First-principles data

formula & case & functional & remark & result \\
\hline
the gas-phase reaction SiI3N(C(CH3)(NCH(CH3)2))(CH(CH3)2) → SiI3N(C(CH3)(NCH(CH3)2))(CHCH3) + CH3 & - & rev-vdW-DF2//PBE0-D3(BJ) & not checked against measurements & reaction enthalpy at 298 K 301.8 kJ/mol \\
oxidative addition reaction Ru(C$_{6}$H$_{6}$) + HI → RuH(C$_{6}$H$_{6}$)I in the gas phase & - & ωB97M-V//ωB97X-D3(BJ) (ωB97X-V for some structures) & this method missed its lab check on transition metals' reaction enthalpies & enthalpy of reaction at 298 K -248.9 kJ/mol; reaction Gibbs free energy (T = 100 °C, p = 1 bar) -197.6 kJ/mol; reaction Gibbs free energy (T = 200 °C, p = 1 bar) -183.1 kJ/mol; reaction Gibbs free energy (T = 300 °C, p = 1 bar) -168.6 kJ/mol; reaction Gibbs free energy (T = 400 °C, p = 1 bar) -154.1 kJ/mol \\
the gas-phase reaction Hacac → CH3C(OH)CHCO + CH3 & Hacac: acetylacetone (enol) & CCSD(T)//PBE0-D3(BJ) & - & reaction enthalpy at 298 K 369.1 kJ/mol \\
gas-phase reaction AlH2(Me-amd) → AlH2(CH3NC(CH3)NCH2) + H & Me-amd: N,N'-dimethylacetamidinate & r2SCAN+rVV10//PBE0-D3(BJ) & not checked against measurements & reaction enthalpy at 298 K 344.0 kJ/mol \\
gas-phase reaction cyclo[CH(CH(CH3)2)CH2CH2CH(CH3)CH2CH2] → cyclo[C(CH3)CH2CH2CH(CH(CH3)2)CH2CH] + H2 & - & r2SCAN+rVV10//PBE0-D3(BJ) & not checked against measurements & reaction enthalpy at 298 K 105.8 kJ/mol \\
gas-phase reaction Cu(iPr-amd) → CuH + CH3CH(CH3)NC(CH3)NC(CH3)CH3 & iPr-amd: N,N'-diisopropylacetamidinate & r2SCAN+rVV10//PBE0-D3(BJ) & not checked against measurements & reaction enthalpy at 298 K 130.7 kJ/mol \\
gas-phase reaction SiH3OCH(CH2N(CH3)2)(CH3) → SiH3OC(CH2)(CH3) + HN(CH3)2 & - & ωB97M(2)//PBE0-D3(BJ) & not checked against measurements & reaction enthalpy at 298 K 71.9 kJ/mol \\
gas-phase protolysis RhCp(CO)2 + HI → RhI(CO)2 + CpH & - & PBE0-D3(BJ)//ωB97X-D3(BJ) & the same calculation in ωB97M-V missed its lab check on transition metals' reaction enthalpies & enthalpy of reaction at 298 K 64.7 kJ/mol \\
the gas-phase protolysis WF6 + HCl → WClF5 + HF & - & r2SCAN-D4//ωB97X-D3(BJ) & the same calculation in ωB97M-V missed its lab check on transition metals' reaction enthalpies & enthalpy of reaction at 298 K 40.6 kJ/mol \\
gas-phase silyl group transfer between SiH$_{3}$N(CH$_{3}$)$_{2}$ and SiH$_{2}$Cl$_{2}$ producing CH$_{3}$N(CH$_{3}$)SiH$_{2}$SiHCl$_{2}$ and H$_{2}$ & - & r2SCAN-D4//ωB97X-D3(BJ) & not checked against measurements & enthalpy of reaction at 298 K 3.0 kJ/mol \\
the gas-phase reaction BH2(OMe) → BH + MeOH & - & ωB97M(2)//PBE0-D3(BJ) & not checked against measurements & reaction enthalpy at 298 K 505.0 kJ/mol \\
gas-phase abstraction Mo(N(CH3)2)4 + OH → Mo(CH3NCH2)(N(CH3)2)3 + H2O & - & r2SCAN-D4//ωB97X-D3(BJ) & the same calculation in ωB97M-V missed its lab check on transition metals' reaction enthalpies & enthalpy of reaction at 298 K -211.0 kJ/mol \\